At the PBEsol level, the UAs2(100) surface [P4/nmm] (5.9 Å thick) shows a work function of 3.77 eV.
At the HSE06 level, In3GaAl4Sb8 [Pm] shows a theoretical largest Eg near the Fermi energy of 0.946 eV and a theoretical HOMO-LUMO gap of 0.946 eV.
According to PBEsol, Ge4SeTe3 [Pm] (remark: doubtful) has an E_onset (α = 10 μm⁻¹) of 0.650 eV.
At the PBEsol level, CrTi2MoN4 [P3m1] shows a cell length a of 2.800 Å, a lattice constant c of 10.77 Å, a mass per unit volume of 6.805 g/cm³, a mean NN distance of 2.080 Å and a smallest interatomic separation of 2.030 Å.
At the PBEsol level, LaNiRuGe2 [F222] shows a density of electronic states g(E) within roughly 0.4 eV on either side of the Fermi level of 0.645 states/eV per atom, a polycrystalline shear modulus in the Voigt-Reuss-Hill approximation of 66.50 GPa, a Hill-averaged Young's modulus of 169.5 GPa, an isotropic Poisson ratio (VRH) of 0.275, a vL (polycrystal) of 5.053 km/s and a shear sound speed (polycrystalline) of 2.818 km/s.
According to r2SCAN, Sr4FeCo3N8 [Cm] has an average distance between Fe and its 4 nearest neighbours of 1.768 Å and an average distance between Co and its 4 nearest neighbours of 1.803 Å.
According to PET-MAD-S 1.6 (machine-learned potential), the MgHfIr2(110) surface [P4/mmm] (4.5 Å thick) has a specific surface energy of 2.03 J/m².
According to LDA, the Ni3Sn2Sb(100) surface [Cmcm] (17.7 Å thick) (remark: doubtful: it includes the strain energy of another functional's geometry) has a specific surface energy of 1.50 J/m².
According to r2SCAN+D4, the (11-20) surface of SrLaZn2Si2 [P-3m1] (8.4 Å film) has a specific surface energy of 1.32 J/m².
At the PBEsol level, a neutral native zinc interstitial (Zn_i) in Y6ZnSe5 [C2/m] (36-atom supercell, referenced to the pure elements) shows a formation energy of 2.72 eV.
At the r2SCAN+rVV10 level, Sn2InSbTe5 [P21] (remark: doubtful: the k-points may have missed a band edge, or a crossing of bands) shows a directional harmonic mean hole mass ⟨1/mh*⟩⁻¹ of 0.418 m_0.
According to PET-OMat-S (machine-learned potential), PtPd3Te8 [P-3m1] has a polycrystalline shear modulus in the Voigt-Reuss-Hill approximation of 26.13 GPa, a Hill-averaged Young's modulus of 67.54 GPa, a c11 of 115.6 GPa, a c12 of 43.55 GPa, a c13 of 35.17 GPa and a c33 of 59.07 GPa.